Σ13 (001) twist grain boundary in fcc Al by DFT-r2SCAN → shortest aluminum-aluminum distance 2.58 Å
the Σ27 (115)[1-10] symmetric tilt grain boundary in CsCl-type RhAl by DFT-r2SCAN → shortest aluminum-aluminum distance 2.60 Å, closest Al-Rh approach 2.40 Å, shortest rhodium-rhodium distance 2.69 Å